Computed values

Crystal & Space group & Case & Method & Remark & Bond length H-N (at the defect) [Å] & Distance H···N (to the nearest acceptor that the defect's H faces) [Å] & Bond length Li-H (at the defect) [Å] \\
\hline
wurtzite AlN & P63mc & Li on Al's site next to interstitial H, charge +1, Cs symmetry & RPBE at r²SCAN's lattice & the ground state's spin is unsure & 1.019 & 2.56 & 1.893 \\